DFT results

We ran r2SCAN on a Br substitutional on O in rutile (O2Ti) and found that its Bader charge of the Br atom (defect charge +1) is -0.45 e.
We ran r2SCAN on Br on Si's site in FeSi-type RuSi in P213 and found that its Bader charge of the Br atom (defect charge +1) is -0.23 e and its Bader charge of the Br atom (defect charge 0) is -0.25 e.